First-principles data

Compound; Space group; Case; Functional; Result; lab value
MgCd2Te3; P3m1; -; GGA-PBEsol; "density 5.144 g/cm³; mean distance to the nearest neighbour 2.803 Å; lattice constant a 4.583 Å; lattice constant c 22.43 Å; mean distance from the Cd site to its 4 nearest neighbours 2.812 Å"; -
ZnSiO3; C2/m; -; GGA-PBEsol; "density 5.074 g/cm³; mean distance to the nearest neighbour 1.807 Å; lattice constant a 11.34 Å; lattice constant b 2.801 Å; lattice constant c 5.955 Å; β of the conventional cell 101.9 °"; ZnSiO3 (amorphous): density = 3.86 g/cm³ (glass)
moissanite-6H (CSi); -; -; rVV10; "density 3.140 g/cm³; mean distance to the nearest neighbour 1.901 Å; lattice constant a 3.105 Å; lattice constant c 15.24 Å; shortest distance from Si to another atom 1.900 Å"; density = 3.211 g/cm³ (6H, 300 K), a = 3.07 Å (6H, 300 K)
cubic O3SrTi; -; (001) biaxial strain, ε = +1%; GGA-PBE; "density 4.909 g/cm³; mean distance to the nearest neighbour 2.138 Å; shortest distance from O to its first shell of neighbours 1.959 Å; longest distance from O to its first shell of neighbours 1.990 Å; strain normal to the (001) plane -0.604 %"; unstrained O3SrTi (Pm-3m): density = 5.13 g/cm³ (synthetic)